Calculated properties

hexagonal Nb4AlC3(0001)/α-BiNbO4(010) by r2SCAN+rVV10 -> shortest distance across 1.76 Å, interface dipole 2.46 eV
orthorhombic Fe3C(110)/trigonal SrMg2As2(10-11) by r2SCAN+rVV10 -> shortest distance across 2.32 Å, interface dipole 1.66 eV
marcasite-type NiSb2(010)/tetragonal BaWO4(001), lattice match 4 by r2SCAN+rVV10 -> shortest distance across 2.70 Å, interface dipole 0.324 eV
hexagonal Nb2AlC(0001)/orthorhombic CaSc2O4(100) by r2SCAN+rVV10 -> shortest distance across 2.08 Å, interface dipole 2.40 eV
cubic HoTe(100)/cubic CdSe(100) by r2SCAN+rVV10 -> shortest distance across 2.97 Å, interface dipole -0.589 eV
hexagonal TaSi2(10-10)/orthorhombic CaZrO3(001) by r2SCAN+rVV10 -> shortest distance across 1.74 Å, interface dipole 1.05 eV
tetragonal Ta2Ni(101)/tetragonal InGaAs2(100) [zincblende (110)] by r2SCAN+rVV10 -> shortest distance across 2.36 Å, interface dipole -0.225 eV
tetragonal CuMnAs(100)/rhombohedral Sb2Te3(0001) by r2SCAN+rVV10 -> shortest distance across 2.54 Å, interface dipole -0.723 eV
fcc Al(100)/tetragonal RbAlF4(001) by r2SCAN+rVV10 -> shortest distance across 3.80 Å, interface dipole 0.152 eV
cubic TiW(100) [bcc (100)]/zircon-type ZrSiO4(110) by r2SCAN+rVV10 -> shortest distance across 2.04 Å, interface dipole -0.390 eV
cubic ScSe(100)/cubic TiNiSn(100) by r2SCAN+rVV10 -> shortest distance across 2.41 Å, interface dipole -0.479 eV
Fm-3m Ca(100) on P2/c InNbO4(110) by r2SCAN+rVV10 -> shortest distance across 2.16 Å, interface dipole -0.750 eV
delafossite PtCoO2(0001)/cubic ZnGa2O4(111), lattice match 3 by r2SCAN+rVV10 -> shortest distance across 2.08 Å, interface dipole 2.94 eV
tetragonal TaMoN(001)/tetragonal TlInSe2(211) by r2SCAN+rVV10 -> shortest distance across 2.82 Å, interface dipole -1.37 eV
cubic MgPd(110)/hexagonal BN(0001) by r2SCAN+rVV10 -> shortest distance across 3.25 Å, interface dipole 0.873 eV
fcc Cu(110)/orthorhombic Rh2S3(010) by r2SCAN+rVV10 -> shortest distance across 2.19 Å, interface dipole -1.01 eV
cubic CoSi2(110)/hexagonal Nb3Te4(10-10), lattice match 2 by r2SCAN+rVV10 -> shortest distance across 2.49 Å
fcc Au(110)/orthorhombic La2TiO5(100) by r2SCAN+rVV10 -> shortest distance across 2.20 Å, interface dipole 1.28 eV
orthorhombic Co2Si(100)/rhombohedral YOF(01-12) by r2SCAN+rVV10 -> shortest distance across 1.87 Å, interface dipole 0.546 eV
A15 Nb3Au(110)/mullite-type Bi2Al4O9(001) by r2SCAN+rVV10 -> shortest distance across 1.86 Å, interface dipole 0.745 eV
P63/mmc Sr(10-11) on Fm-3m CaO(100) by r2SCAN+rVV10 -> shortest distance across 2.58 Å, interface dipole 1.79 eV
Pmmn Cu3Ge(001) on P-3m1 HfSe2(0001), fit 2 by r2SCAN+rVV10 -> shortest distance across 2.57 Å, interface dipole -0.363 eV
cubic ScAl3(100)/zinc-blende AlSb(110), lattice match 2 by r2SCAN+rVV10 -> shortest distance across 2.62 Å, interface dipole -0.672 eV
bcc Nb(110)/orthorhombic ScAlN2(010) [wurtzite (10-10)], lattice match 4 by r2SCAN+rVV10 -> shortest distance across 2.12 Å, interface dipole 2.79 eV